DFT results

Compound; Symmetry; Case; Method; Remark; Substitution energy [eV]
AlB2-type tantalum diboride; P6/mmm, no. 191; substitutional P impurity at the B site (P(B)), substitution level 1/16; rMS-RPBEl; doubtful: it includes the strain energy of another functional's geometry; 3.93
MgSc2Ni; P4/mmm, no. 123; substitutional Pb impurity at the Mg site (Pb(Mg)), substitution level 1/8; r2SCAN meta-GGA; -; -1.27
IrNi2; I4/mmm, no. 139; substitutional Cu impurity at the Ni site (Cu(Ni)), substitution level 1/18; HSE06 hybrid DFT; -; 0.12
potassium plumbate; Cmc21, no. 36; substitutional Sc impurity at the Pb site (Sc(Pb)), substitution level 1/6; r2SCAN+rVV10; -; -4.85